Simulation summary

Compound & Symmetry & Case & Method & Remark & Result \\
\hline
CdPtBr$_6$ & No. 166 & - & PBE+D3(BJ) & doubtful & conduction-band effective mass 0.27 m_e \\
AlNbO$_4$ & No. 115 & - & MS2 & - & calculated smallest direct gap 2.429 eV \\
CoNiAl$_2$ & No. 65 & ε$_{biax}$ = +1% in the (001) plane, all other strains zero & PBEsol & - & density of states within about 0.2 eV of the Fermi energy 0.625 states/eV per atom; E$_{strained}$ − E$_{unstrained}$ 2.652 meV per atom; average in-plane stress (tensile positive) 3.786 GPa \\
ordered Si$_{3.5}$Ge$_{0.5}$C$_3$ & No. 160 & - & rev-vdW-DF2 & - & enthalpy of formation -0.10 eV atom⁻¹ \\